{"formula": "Pb2SSe", "sg": "P2/m", "case": "+1% isotropic strain within the (010) plane", "xc": "GGA-PBEsol", "wavenumber of the lowest-lying optical phonon at the Brillouin zone centre (negative if imaginary) [cm-1]": 24.17}
{"formula": "Pb4TeSe3", "sg": "Pm-3m", "xc": "GGA-PBE", "wavenumber of the lowest-lying optical phonon at the Brillouin zone centre (negative if imaginary) [cm-1]": -28.37}
{"formula": "MgAl2SiO6", "sg": "P-6m2", "xc": "GGA-PBE", "wavenumber of the lowest-lying optical phonon at the Brillouin zone centre (negative if imaginary) [cm-1]": -140.1, "average high-frequency dielectric constant": 3.634, "n∞ (orientational average)": 1.906}
{"formula": "Al2AsN", "sg": "P4/mmm", "xc": "r²SCAN", "wavenumber of the lowest-lying optical phonon at the Brillouin zone centre (negative if imaginary) [cm-1]": -338.0}